Calculated properties

* Ba2HoTaO6 (I4/m), (100) surface, 5.9 Å film: HSE06 largest local spin magnetic moment μ_spin 3.938 μ_B
* NbMoCo4 (P-3m1): r2SCAN (remark: doubtful) largest local spin magnetic moment μ_spin 1.679 μ_B
* (11-20)-oriented rhombohedral MgY2CoO6 surface (#148), film 5.4 angstroms in thickness: r2SCAN largest local spin magnetic moment μ_spin 2.119 μ_B
* BaSrCoWO6 (F-43m): r2SCAN (remark: not the ground state) largest local spin magnetic moment μ_spin 2.680 μ_B
* CrI3, sheet: PBEsol largest local spin magnetic moment μ_spin 3.004 μ_B
* trigonal K2IrF6 (#164): LDA largest local spin magnetic moment μ_spin 0.645 μ_B
* (100)-oriented tetragonal Cs2NiCl5 surface (#107), film 7.2 angstroms in thickness: r²SCAN+rVV10 largest local spin magnetic moment μ_spin 0.851 μ_B
* cubic CsVF3 (#221): PBEsol largest local spin magnetic moment μ_spin 2.365 μ_B